Computed values

With HSE06, we obtain for Sc₇SnO₁₂ (P1, #1) (mid pair) (remark: doubtful: the reference from which the result counts may be unsound) an E(pair) − E(isolated defects) of -1.141 eV.